Calculated properties

crystal & theory & remark & result \\
\hline
MoSe2 (0001) (P63/mmc)/CaI2 (0001) (P-3m1) heterojunction & r²SCAN+rVV10 with HSE06 band edges & - & valence band offset ΔEv (positive if lower in CaI2) 1.41 eV; conduction band offset ΔEc (positive if lower in CaI2) -1.47 eV \\
Pnma BeAl2O4(101) on F-43m GaP(100) & r²SCAN+rVV10 with HSE06 band edges & - & valence band offset ΔEv (positive if lower in GaP) -3.75 eV; conduction band offset ΔEc (positive if lower in GaP) 2.44 eV \\
R-3m RbTmO2(0001) on F-43m BAs(111)B & r²SCAN+rVV10 with HSE06 band edges & 4f levels left out & valence band offset ΔEv (positive if lower in BAs) -0.969 eV; conduction band offset ΔEc (positive if lower in BAs) 2.39 eV \\
PbS (100) (Fm-3m)/ThOTe (001) (P4/nmm) heterojunction & r²SCAN+rVV10 with HSE06 band edges & - & valence band offset ΔEv (positive if lower in ThOTe) 0.905 eV; conduction band offset ΔEc (positive if lower in ThOTe) 0.807 eV \\
R-3c Al2O3(0001) on P-3m1 MgCl2(0001) & r²SCAN+rVV10 with HSE06 band edges & - & valence band offset ΔEv (positive if lower in MgCl2) 1.85 eV; conduction band offset ΔEc (positive if lower in MgCl2) 3.04 eV \\
KMgF3 (100) (Pm-3m)/AlAs (100) (F-43m) heterojunction & r²SCAN+rVV10 with HSE06 band edges & - & valence band offset ΔEv (positive if lower in AlAs) -5.21 eV; conduction band offset ΔEc (positive if lower in AlAs) 2.61 eV \\
LaOCl (001) (P4/nmm)/PrOBr (001) (P4/nmm) heterojunction & r²SCAN+rVV10 with HSE06 band edges & 4f levels left out & valence band offset ΔEv (positive if lower in PrOBr) -0.316 eV; conduction band offset ΔEc (positive if lower in PrOBr) -0.0927 eV \\
MgF2 (100) (P42/mnm)/BeO (11-20) (P63mc) heterojunction & r²SCAN+rVV10 with HSE06 band edges & - & valence band offset ΔEv (positive if lower in BeO) -2.56 eV; conduction band offset ΔEc (positive if lower in BeO) -2.53 eV \\